| Compound | Case | Method | Remark | Result |
|---|---|---|---|---|
| amorphous SiO2 surface with an OH density of 4.1 nm⁻² | reaction O-H* + O-Hf(MeCp)2(OMe)* → (O)2Hf(MeCp)2* + MeOH (later ligand exchange; following O-H* + Hf(MeCp)2Me(OMe) → O-Hf(MeCp)2(OMe)* + CH4; the grafted Hf is bonded to one O of the surface), 1.45 nm² cell | ωB97M-V//r²SCAN+rVV10 | r2SCAN+rVV10 missed its lab check on barriers; one patch of a glass that a learned potential made | E_a 0.89 eV; backward barrier from the adsorbed products 0.36 eV; energetic span δE, max(E_j − E_i) with state j after state i, desorption included 0.98 eV |
| Si(110), with one H on each top Si atom | etch step (*Si)(*SiH)SiCl2 + Cl2(g) → (*SiH)SiCl3 + *SiCl (Cl2 breaking the Si-Si back bond; once the site has reacted with 1 HCl), 1.25 nm² cell | rev-vdW-DF2//r²SCAN+rVV10 | r2SCAN+rVV10 missed its lab check on barriers; a lower path may exist | E_act (adsorbed reactants → TS) 1.18 eV; transition state energy E_TS referenced to the free reactants 0.92 eV; reverse barrier 4.94 eV; E_a,overall (largest value of later-state energy minus earlier-state energy) 1.18 eV |